Q: What does PET-MAD, by classical dynamics give for ScTaN2 (space group P63/mmc) (temperature: 1600)?
A: The mean linear thermal expansion coefficient from 300 to 1600 K by molecular dynamics with a universal interatomic potential is 8.2 ppm/K.

Task: estimate the PET-MAD, by classical dynamics result for N2SiZr4 (space group Cmcm) (temperature: 1600).
Answer: mean linear thermal expansion coefficient from 300 to 1600 K by molecular dynamics with a universal interatomic potential 10.2 ppm/K